Computed values

## As2NbSi2Ta in #99, (101) facet, terminated by As over Si
r2SCAN results
mean surface energy: 1.92 J/m²
mean tensile surface stress averaged over directions: 2.2 N/m

## In2O6SnZn in #146, O vacancy hopping, ion charge: -2, path: the easiest
r2SCAN on a learned potential's paths results
migration barrier: 1.05 eV

## GaLaO5Sr2 in #69, missing La atom (VLa), in the growth regime where the defect forms most readily
r2SCAN with HSE06 band edges results
formation energy with Fermi level at valence band top (charge +1): 3.40 eV
formation energy with Fermi level at valence band top (charge 0): 3.45 eV
formation energy with Fermi level at valence band top (charge -3): 6.26 eV

## 4H-silicon carbide, defect pair of S incorporated on the C sublattice and Be incorporated on the Si sublattice (SC–BeSi)
HSE06 results
remark: shallow levels aren't counted
highest stable charge: 1 e
lowest stable charge: 0 e